First-principles data

At the r²SCAN and r²SCAN+rVV10 level, MoO2Br2 (Cc, #9) shows a n (E ∥ b) of 2.172, a refractive index with the optical electric field at polar angle 13° from the z-axis and azimuthal angle 180° from the x-axis of 2.306 and a refractive index with the optical electric field at polar angle 77° from the z-axis and azimuthal angle 0° from the x-axis of 2.436.
At the r²SCAN level, ordered Ba0.5Sr0.5AgSF (P4mm, #99) shows a refractive index for light polarized perpendicular to the c axis of 2.242 and a refractive index for light polarized along the c axis of 2.009.
According to r²SCAN, Sr2GaSbS5 (Cmc2_1, #36) has an index of refraction for a-polarized light of 2.702, a n (E ∥ b) of 2.437 and a refractive index for light polarized along the c axis of 2.418.
At the r²SCAN level, Nd3CuGeS7 (P6_3, #173) shows a refractive index for light polarized perpendicular to the c axis of 2.669 and a refractive index for light polarized along the c axis of 2.605.
According to r²SCAN, SrSn3S4 (Pm, #6) has a refractive index with the optical electric field at polar angle 18° from the z-axis and azimuthal angle 180° from the x-axis of 3.111, a refractive index with the optical electric field at polar angle 72° from the z-axis and azimuthal angle 0° from the x-axis of 3.319 and a n (E ∥ b) of 3.499.
At the r²SCAN and r²SCAN+rVV10 level, C2H4AgN5O5 (Cc, #9) shows a n (E ∥ b) of 1.628, a refractive index with the optical electric field at polar angle 9° from the z-axis and azimuthal angle 0° from the x-axis of 1.665 and a refractive index with the optical electric field at polar angle 81° from the z-axis and azimuthal angle 180° from the x-axis of 1.791.
At the r²SCAN and r²SCAN+rVV10 level, Mo2Te3Se (P3m1) shows a refractive index for light polarized perpendicular to the c axis of 4.299 and a refractive index for light polarized along the c axis of 2.884.
According to r²SCAN, ZnGaAlTeSe3 (P1) has a refractive index with the optical electric field at polar angle 81° from the z-axis and azimuthal angle −43° from the x-axis of 2.569, a refractive index with the optical electric field at polar angle 58° from the z-axis and azimuthal angle 52° from the x-axis of 2.594 and a refractive index with the optical electric field at polar angle 33° from the z-axis and azimuthal angle −147° from the x-axis of 2.621.